First-principles data

- Pa2AsON [P3m1, No. 156]: r2SCAN ΔHf -2.3 eV atom⁻¹
- Mo2Lu2C3 [C2/m, No. 12]: r2SCAN ΔHf -0.4 eV atom⁻¹
- Pd3Au4Zn4 [Immm]: r2SCAN ΔHf -0.4 eV atom⁻¹
- CuCeLaS4 [P21/m, No. 11]: r2SCAN ΔHf -1.8 eV atom⁻¹